Formula	Space group	Theory	Real part of the relative permittivity at 633 nm	Im(ε) at 633 nm
InMg2Sc	P4/mmm	r2SCAN	-1.1	18